Simulation summary

Calculations on the reaction H2O* → OH* + H* on Ru(10-15) precovered with 13.3 O per nm² (1.35 nm² cell) with rev-vdW-DF2 (remark: the barrier may be too high, as the path starts above the reactants' lowest state; the layer rearranges into a higher form than its reference, and a lower one may exist; the search may have missed a lower arrangement of the layer) yield a dTS(O-H), breaking bond of 1.63 Å, a ν‡ (magnitude of the imaginary frequency, fixed slab) of 911 cm^-1, a q_ads(TS), net Bader charge of -0.34 e and a ZPE correction to Ea,fwd of -0.23 eV.
With rev-vdW-DF2, we obtain for Mo(OH)Cl4* dissociation to MoOCl4* + H* at the (321) surface of molybdenum a dTS(O-H), breaking bond of 1.26 Å, a ν‡ (magnitude of the imaginary frequency, fixed slab) of 1523 cm^-1, a q_ads(TS), net Bader charge of -2.00 e and a ZPE correction to Ea,fwd of -0.21 eV.
Calculations on the reaction CH3OH* → CH3O* + H* on Rh(111) precovered with 3.0 CH2CHCH2 per nm² (1.01 nm² cell) with rev-vdW-DF2 yield a dTS(O-H), breaking bond of 1.51 Å, a ν‡ (magnitude of the imaginary frequency, fixed slab) of 548 cm^-1, a q_ads(TS), net Bader charge of -0.32 e and a ZPE correction to Ea,fwd of -0.19 eV.